{"formula": "Zr2Si", "sg": "I4/mmm", "case": "(100) surface, 5.8 Å film", "xc": "r²SCAN", "WF [eV]": 3.48}
{"formula": "tetragonal RhW", "sg": "P4/mmm", "case": "(110) surface, 9.7-Å-thick slab", "xc": "MS-PBEl", "WF [eV]": 4.48}
{"formula": "Fe2Pd8Al", "sg": "C2/m", "case": "(001) surface, 17.4 Å film", "xc": "r²SCAN", "WF [eV]": 4.43}
{"formula": "tetragonal CuIr8", "sg": "I4/mmm", "case": "(110) surface, 11.4-Å-thick slab", "xc": "HSEsol", "WF [eV]": 5.82}